DFT results

| Formula | Symmetry | Method | V/N [Å3/atom] |
|---|---|---|---|
| In5P2As3 | Imm2 | PET-OMat-S (machine-learned potential) | 28.3 |